DFT results

Ra2ZrSnO6 (radium zirconium tin oxide) in Fm-3m, #225 ((001)-plane biaxial strain: -1%) was studied in LC-ωPBE, where its calculated band gap equals 11.38 eV.

ordered As2Se1.5Te1.5 in Cm, #8 was studied in HSE06+D3, where its calculated band gap equals 0.75 eV. Experiment gives As2Se1.5Te1.5 (alloy, amorphous) an optical gap of 0.94 eV (optical absorption edge).